Computed values

[PBE+D3(BJ)] monoclinic Cd2Ti2P3Cl3 (C2/m): unit cell dimension a = 17.28 Å, unit-cell parameter b = 3.602 Å, lattice parameter c = 6.582 Å, theoretical density = 4.239 g/cc, mean nearest-neighbour (NN) spacing = 2.486 Å, angle β between the conventional lattice vectors a and c = 96.16 degrees
[PBEsol] cristobalite-type germania (P4_12_12), uniaxial [110] strain of +1%, laterally clamped: computed band gap E_g = 3.38 eV [expt.: unstrained GeO2 (amorphous): optical gap = 5.6 eV (absorption edge, fused glass)]
[PBE+D3] K4HgAs2 (R-3m): electron effective mass m* = 0.25 mₑ
[PET-OMAD-S (machine-learned potential)] antifluorite beryllium carbide, uniaxial [111] strain of -1.5%: strain energy = 2.126 meV/atom, applied uniaxial stress (σ > 0 for tension) = -6.910 GPa
[PBEsol] trigonal CaMn2Sb2 (calcium manganese antimonide) (P-3m1), -1.6% isotropic strain within the (0001) plane: relative change in the (0001) interplanar spacing = 1.489 %
[PBE+D3(BJ)] Mo4S5Se3 (P3m1): E_form = -0.88 eV/atom
[PBEsol] orthorhombic Pd-Au-Sn compound Pd3Au3Sn2 (Amm2), using the Co3Au3Sn2 cell parameters: mean nearest-neighbour (NN) spacing = 2.646 Å, average Pd-site bond length (first coordination sphere) = 2.736 Å
[EAM (force field)] WPt3 (I4/mmm), -1.5% biaxial strain in the (001) plane (remark: without LO-TO splitting): highest optical phonon frequency at Γ = 154 cm⁻¹
[PET-MAD-S 1.6 (machine-learned potential)] TaNbP2 (P4/mmm): cell volume per atom = 16.2 A^3/atom
[PBE] monoclinic Os3NiSb3As5 (Pm), -3% (001) biaxial strain, out-of-plane dimension fixed: mean nearest-neighbour (NN) spacing = 2.471 Å, distance from arsenic to the closest atom in its first coordination shell = 2.384 Å, longest As–neighbour distance in the first coordination sphere = 2.625 Å
[LDA] trigonal TaReSe3Te (P3m1): density of states within about 0.2 eV of the Fermi energy = 0.833 states/eV per atom
[PBE] cubic Ga4Sb3Bi (P-43m): density of states within about 0.2 eV of the Fermi energy = 0.020 states/eV per atom, energy relative to the P-4m2 phase = -4.54 meV/atom